When a neutral Ca vacancy in CaIr2Zn4 (I4/mmm) (28-atom cell, from the pure elements) is calculated with PBEsol, the formation energy is 1.2 eV.

When a neutral Zr vacancy defect (VZr) (site 1 of 3) in trigonal CGa6Zr10 (P-31m) (supercell size: 34 atoms, reference: pure elements) is calculated with r2SCAN, the formation energy is 3.0 eV.

When a neutral Al-on-Ti antisite defect (AlTi) in cubic AlNiRuTi (F-43m) (supercell size: 32 atoms, reference: pure elements) is calculated with PET-OMat-S (machine-learned potential), the formation energy is 0.0 eV.

We ran r²SCAN+SOC on a neutral Pd vacancy defect (VPd) (14-fold site) in tetragonal Pd2ZnZr3 (P4mm) (supercell size: 24 atoms, reference: pure elements) and found that its formation energy is 2.2 eV.

We ran r2SCAN on a neutral Mo vacancy defect (VMo) (next to 4 S and 2 Te) in monoclinic ordered MoS1.5Te0.5 (C2/m) (supercell size: 24 atoms, reference: pure elements) (remark: doubtful: it includes the strain energy of another functional's geometry) and found that its formation energy is 4.9 eV.

When a neutral La vacancy defect (VLa) (site 2 of 2) in tetragonal AlLa5Se8 (I-4) (supercell size: 28 atoms, reference: pure elements) is calculated with PBEsol (remark: doubtful), the formation energy is 3.4 eV.

We ran PBEsol on a neutral Au-on-Ag antisite in Au3Ag2In (Pmmn) (24-atom cell, from the pure elements) and found that its formation energy is 0.0 eV.

When a neutral Mo vacancy (site 2 of 2) in WMo3S8 (P-6m2) (48-atom cell, from the pure elements) is calculated with r²SCAN+D3(BJ), the formation energy is 7.2 eV.

When a neutral Mn vacancy defect (VMn) in monoclinic Cl2Mn2S (C2/m) (supercell size: 30 atoms, reference: pure elements) is calculated with r2SCAN (remark: doubtful: it includes the strain energy of another functional's geometry), the formation energy is 3.2 eV.

We ran r2SCAN on neutral interstitial Sr (Sr_{i}) in tetragonal BaO6Sc2Sr2 (I4/mmm) (supercell size: 33 atoms, reference: pure elements) and found that its formation energy is 4.8 eV.

We ran r²SCAN+D3(BJ)-ATM on neutral interstitial Na (Na_{i}) in cubic Cs2F6NaTl (Fm-3m) (supercell size: 40 atoms, reference: pure elements) and found that its formation energy is 0.0 eV.

We ran r2SCAN on a neutral Te-on-Zr antisite in Zr2N2Te (P-3m1) (30-atom cell, from the pure elements) and found that its formation energy is 6.9 eV.

When a neutral Ti vacancy defect (VTi) (next to 1 N and 2 O) in tetragonal N4OTi8 (P-4m2) (supercell size: 26 atoms, reference: pure elements) is calculated with vdW-DF-cx (remark: doubtful: it includes the strain energy of another functional's geometry), the formation energy is 2.9 eV.

When a neutral Zn vacancy defect (VZn) in trigonal BaCaGe2Zn2 (P-3m1) (supercell size: 24 atoms, reference: pure elements) is calculated with PBEsol, the formation energy is 1.3 eV.

When a neutral Mg vacancy defect (VMg) in monoclinic Co9LaMg2 (C2/m) (supercell size: 36 atoms, reference: pure elements) is calculated with r2SCAN, the formation energy is 2.5 eV.

When a neutral S vacancy defect (VS) (site 2 of 2) in tetragonal ordered CdS0.75Se0.25 (P-4m2) (supercell size: 32 atoms, reference: pure elements) is calculated with LDA, the formation energy is 2.9 eV.